{"compound": "InAlP2", "space_group": "P-4m2", "system": "Ba on Al's site, in the growth that favours it most, with chemical potentials relative to the elements of -2.41 eV for Ba and -1.19 eV for Al", "method": "r2SCAN with HSE06 band edges", "remark": "not converged with the cell's size; not checked against measurements", "formation energy with Fermi level at valence band top (charge +2) [eV]": 2.88, "formation energy with Fermi level at valence band top (charge +1) [eV]": 3.06, "formation energy with Fermi level at valence band top (charge -1) [eV]": 3.90, "formation energy with Fermi level in mid gap [eV]": 2.76}
{"compound": "HfZrO4", "space_group": "Pc", "system": "Si on Hf's site next to a vacancy of O, polar orthorhombic phase, Hf and Zr in alternate (001) planes, charge -1, spin 1/2, on the O site with 2 Hf and 1 Zr at a mean 2.11 Å, about C1 symmetry, nucleus: O with 1 Hf at 2.02 Å and 2 Zr at 2.03 to 2.10 Å, 3.1 Å from the atom with the most spin", "method": "hybrid DFT (HSE06)", "principal ¹⁷O hyperfine value (smallest in size) [MHz]": -10.5, "principal ¹⁷O hyperfine value (middle in size) [MHz]": -10.5, "principal ¹⁷O hyperfine value (largest in size) [MHz]": -14.3, "core-polarization part of the isotropic ¹⁷O hyperfine coupling [MHz]": 0.65}
{"compound": "O_3≡Si• defect near the SiO2/Si(001) interface (model 4)", "system": "3.3 Å into the amorphous SiO2 from interface 1, total charge 0, reaction: Si• + H2O → Si-OH + H", "method": "r2SCAN+rVV10", "remark": "one path at one site in one model; the bonds that change differ from those named; a higher saddle may be missing; only one step of a longer route, starting from an intermediate; not checked against measurements", "energy of the transition state relative to the neutral dangling bond alone and H2O in the gas [eV]": -0.27}
{"compound": "α-Al2O3", "system": "pair made of Hf replacing Al and Y replacing Al, charge 0, spin 1/2, about C3 symmetry, nucleus: Al with 6 O at 1.84 to 2.01 Å, 3.53 Å from the atom with the most spin, mean of 3 alike", "method": "DD-PBE0 on HSE06 geometries", "remark": "the isotropic part lacks core polarization", "isotropic ²⁷Al hyperfine coupling a [MHz]": 3.09, "axial ²⁷Al hyperfine coupling b (A∥ = a + 2b) [MHz]": 0.51}
{"compound": "amorphous In-Ga-Zn oxide (In:Ga:Zn = 10:1:1)", "system": "O atom (bonded to 3 In and 1 Ga; 2.38 Å from the defect) at interstitial H (charge -1; as a hydroxyl; nearest metals In at 2.5 Å, In at 2.6 Å, In at 2.7 Å, In at 2.7 Å and In at 3.0 Å)", "method": "DFT (r2SCAN)", "remark": "such values missed their lab check; a learned potential made the glass; it may ionize in a larger cell; metals trap two of the electrons, and in HSE06 such forms are almost never as stable as charge +1; includes a lasting rearrangement of the glass", "quadrupole coupling C_Q of ¹⁷O [MHz]": -2.53, "field-gradient asymmetry η": 0.21}
{"compound": "RuF5 adsorbed on Ru/Si-terminated CsCl-type RuSi(110) precovered with 16.5 Ru per nm²", "system": "0.97 nm² surface supercell", "method": "rev-vdW-DF2", "remark": "this method missed its lab check on clean surfaces; the program warned about an electronic state; it may split as it lands", "adsorption energy (negative if bound) [eV]": -5.30}
{"compound": "Ge(100)-(2×1), with one H on each dimer atom", "system": "surface Ge atom (bonded to 3 Ge, and to Al of the adsorbate; 0.1 Å above the adsorbate-free surface's top heavy atom) beside the adsorbed product of the step Ge-H* + AlMe3 → Ge-AlMe2* + CH4, coverage 0.78 per nm²", "method": "PBEsol ΔSCF on r2SCAN+rVV10 geometries", "remark": "its lab check passed, but had no case like this; a 3p hole stands in for the 3d one; the product may have lower forms", "core-level Ge 3d5/2 binding energy (from the vacuum level of the adsorbate-free surface, calibrated to one measured line) [eV]": 33.47, "core-level Ge 3d5/2 binding-energy shift (relative to the substrate's own line) [eV]": -0.23}
{"compound": "RhSi", "space_group": "#62", "system": "He bound to the Si vacancy, He coordinated by 4 Rh, vacancy formation energy included, He referenced to He gas and removed Si to elemental Si", "method": "PBEsol on rescaled r2SCAN geometries", "remark": "not checked against measurements", "solution energy (without zero-point energy) [eV]": 4.62, "solution energy (with zero-point energy from r2SCAN) [eV]": 4.69}